Compound; Space group; Case; Theory; Result
Ag4MgCa; F-43m; Au-for-Mg substitution, 1 out of 4; PBEsol; ΔE_sub 0.0 eV
Sc2Sb; -; (101) surface slab, ~7 Å thick, outermost Sc replaced by Lu; WC; N(E) within ~0.2 eV of E_F 1.660 states/eV per atom